Computed values

Crystal  Symmetry  System  Functional  Result
Tl3TeBr  C2/m  +3% biaxial strain in the (100) plane  DFT-PBEsol  E_strained − E_unstrained 2.676 meV per atom; average in-plane normal stress (+ tensile, − compressive) 0.325 GPa
GaInAl₂Te₂SeS  Cm, No. 8  -  DFT (LDA)  mean atomic volume 27.8 A^3/atom
InAl₄As₃Bi₂  Imm2, No. 44  -  DFT-HSE06  calculated smallest direct gap 0.760 eV
ScGaAl2N4  Cmmm  +2.4% uniaxial strain along [100]  DFT-PBEsol  mean atomic volume 9.5 A^3/atom
CuScOS  P4/nmm, No. 129  at p = 5 GPa  DD-RSH-CAM  calculated energy gap 3.35 eV
SnInAu₁₀  C2/m, No. 12  -  DFT-r2SCAN  density 16.69 g/cm^3; mean distance to the closest neighbouring atom 2.905 Å; lattice parameter a 8.502 Å; b-axis length 8.496 Å; c 6.437 Å; β (conventional cell) 109.5 degrees
Mn₃Nb₂Ta  P4/mmm, No. 123  -  LDA (VWN)  calculated energy gap 0.00 eV
GaTlK₂Se₆  Cm, No. 8  -  DFT (LDA)  mean atomic volume 26.7 A^3/atom